α-Ga2O3 in R-3c, S on O's site, neutral by HSE06 (partly with r2SCAN force constants) + T-matrix (remark: not checked against measurements) -> lowest resonant phonon-scattering frequency (sharp or broad, from the scattering phase shifts) 3.0 THz
cubic InAs in F$\bar{4}$3m, substitutional Fe impurity at the In site, uncharged, 5 unpaired e⁻ by r2SCAN + T-matrix (remark: not checked against measurements; leaves out scattering by the defect's spin or reorientation; the host's gap nearly or wholly closes in this functional) -> lowest resonant phonon-scattering frequency (sharp or broad, from the scattering phase shifts) 1.9 THz